Simulation summary

1. amorphous InGaZnO4 (cooled at 3 K/ps), Zn atom (bonded to 4 O; 3.77 Å from the defect) at interstitial H (charge -1; as H on metal; nearest metals Ga at 1.6 Å, In at 2.1 Å, Zn at 2.6 Å, Zn at 3.2 Å and Zn at 3.3 Å): r²SCAN (remark: such values missed their lab check; a learned potential made the glass; usually not the lowest form at this charge; includes a lasting rearrangement of the glass) ⁶⁷Zn quadrupole coupling constant (C_Q) 31.2 MHz, asymmetry parameter η of the electric field gradient tensor 0.33